Simulation summary

Compound & System & Method & Remark & Nuclear quadrupole coupling constant C_Q of ⁶⁷Zn [MHz] \\
\hline
a-InGaZnO$_4$ & Zn atom (bonded to 4 O; 2.96 Å from the defect) at an O vacancy holding two H (charge 0; as two H on metals; the missing O was bonded to 1 In and 2 Ga; nearest metals Ga at 2.0 Å, Ga at 2.0 Å, In at 2.4 Å, Zn at 2.9 Å and Zn at 3.0 Å) & HSE06 on r2SCAN geometries & such values missed their lab check; a learned potential made the glass & -26.2 \\